Simulation summary

Calculations on cerium iridium platinum silicide (CeIr<sub>4</sub>PtSi<sub>2</sub>) in Immm with DFT-r2SCAN yield a formation energy of -0.81 eV/atom.
Calculations on silver(III) fluoride in P6<sub>3</sub>22 (spin-paired calculation) with DFT-r2SCAN yield a formation energy of -1.13 eV/atom.
Calculations on KAg4F4 in Cmmm with DFT-r2SCAN yield a formation energy of -1.45 eV/atom.
With DFT-r2SCAN, we obtain for the Mg-In compound MgIn in P-6m2 a formation energy of -0.08 eV/atom.
Calculations on sodium lithium selenide (NaLiSe) in Pnma with DFT-HSE06 yield a formation energy of -1.29 eV/atom.
With r2SCANh, we obtain for ZnBe2O3 in Cmcm a formation energy of -2.40 eV/atom.
With DFT-r2SCAN, we obtain for rubidium potassium barium fluoride (RbKBa<sub>2</sub>F<sub>6</sub>) in P2<sub>1</sub>/m a formation energy of -3.62 eV/atom.
Calculations on Ti4Rh in I4/m with DFT-PBE yield a formation energy of -0.36 eV/atom.
With DFT-r2SCAN, we obtain for VCrAs2 in Pnnm a formation energy of -0.52 eV/atom.
Calculations on silver vanadium fluoride (Ag<sub>3</sub>V<sub>2</sub>F<sub>14</sub>) in C2/m with r2SCAN+U yield a formation energy of -2.21 eV/atom.
Calculations on WOBr4 in I4 with r2SCAN+rVV10 yield a formation energy of -1.00 eV/atom. Experiment gives it a formation enthalpy of -0.9403 eV/atom (298 K).
Calculations on silver manganese telluride (AgMnTe<sub>2</sub>) in Fd-3m with r2SCAN+rVV10 yield a formation energy of -0.30 eV/atom.